Simulation summary

monoclinic InSeF (space group C2/m, monoclinic) by PET-MAD-S 1.6+D3(BJ) (machine-learned potential) => cell volume per atom 21.1 A^3/atom
LiLaGe2 (space group Pnma), neutral Ge vacancy (4-fold site), 32-atom cell by r2SCAN+rVV10+SOC => density of states within about 0.4 eV of the Fermi energy 0.285 states/eV per atom
B2 W₀.₅Mo₀.₅, neutral molybdenum-on-tungsten antisite (Mo_W), supercell of 32 atoms, under molybdenum-rich conditions by r²SCAN => formation enthalpy 0.01 eV
CoPt2Ni2Si4 (space group P3m1), (11-20) surface, 7.8 Å film by HSE => density of states within about 0.2 eV of the Fermi energy 0.376 states/eV per atom
kesterite Cu₂ZnSnSe₄, zirconium atom occupying a copper lattice site (Zr_Cu) (site 2 of 2), 1/10 substitution by PBEsol+U => theoretical energy gap between occupied and unoccupied states 0.000 eV
monoclinic Ge₂SiC (space group Pm, monoclinic), gallium atom occupying a silicon lattice site (Ga_Si) (next to 3 C), 1/6 substitution by HSE => substitution energy -0.12 eV
tetragonal ordered In₀.₅Ga₀.₅P (space group P4/mmm, tetragonal) by GGA-PBEsol => density of states within about 0.4 eV of the Fermi energy 0.460 states/eV per atom, enthalpy of mixing ΔH_mix from the Fm3̄m end members InP and GaP 49.61 meV atom⁻¹
hexagonal RhZn₂Ga intermetallic (space group P6₃/mmc, hexagonal), (112̄0)-oriented surface, film thickness 10.4 Å by GAM => theoretical VBM–CBM gap 0.00 eV